Simulation summary

Compound & Symmetry & System & Method & Remark & Result \\
\hline
monoclinic Cu$_2$In$_2$Te$_3$S & #5 & Li$_{i}$ center & a hydrogen-like model (on r²SCAN+rVV10's band mass) & a hydrogen-like estimate & donor level below the CBM 0.01 eV; depth of the defect's deepest level from the nearer band edge 0.01 eV \\
orthorhombic Sc$_5$Sb$_4$Te & #71 & - & DFT-r2SCAN & - & volume per atom 25 A^3/atom \\
orthorhombic La$_3$Co$_4$Si$_4$ & #71 & (1 0 1) face & DFT-r2SCAN & - & vacuum work function 3.0 eV \\
AgRhTe4 & P21/c & slab: large & DFT-r2SCAN & +4.17 eV on another face & r2SCAN E$_{ad}$(OOH) 3.73 eV \\
ZnBe2Se3 & Cc & Ge on Zn's site & the study of a defect in HSE06 (with r²SCAN's lattice and size correction) & - & donor ionisation energy E$_C$ − E$_D$ calculated with HSE06 2.08 eV; HSE06 acceptor ionisation energy of the defect, measured from the top of the valence band 3.23 eV; HSE06 trap depth of the deepest defect level, relative to the nearest band edge 1.44 eV \\
rhombohedral CdIn$_4$P$_4$Se & #160 & (11$\bar{2}$0) face & DFT-r2SCAN & - & ionization energy 5.5 eV \\
monoclinic Bi$_7$FeSb$_{24}$Se$_{48}$ & #8 & - & r²SCAN+rVV10 & the magnetic order is undecided & magnetic moment 0.0 Bohr magnetons per atom \\
orthorhombic Co$_3$RuGa$_4$ & #47 & - & DFT-r2SCAN & - & maximum local magnetic moment 0.90 Bohr magnetons; saturation magnetisation μ_0M_s 0.00 T; Fermi-level spin polarization magnitude 0.00 % \\
orthorhombic ErMnSi & #62 & - & DFT-r2SCAN & - & calculated density 7.49 g cm⁻³; formation energy ΔE$_{cp}$ relative to the most competing phases -8 meV atom⁻¹; N(E$_F$) 0.76 per eV per atom \\
wurtzite MgSe & - & (10$\bar{1}$0) face & DFT-r2SCAN & on (10−10), next to Mg and Se & r2SCAN E$_{act}$ for H$_2$_ads dissociation 1.66 eV; ΔE‡_diss from H$_2$(g) (r²SCAN) 1.537 eV; r2SCAN energy of H$_2$ fragments coadsorbed on neighboring sites 1.30 eV; transition-state (TS) energy for H$_2$ splitting at the r2SCAN level 1.54 eV \\
mullite-type YMn2O5 & - & - & DFT-HSE06 & - & volume per atom 11 A^3/atom \\
triclinic GaSe$_2$ & #2 & - & HSE06+D3 & - & E$_f$ -0.5 eV/atom \\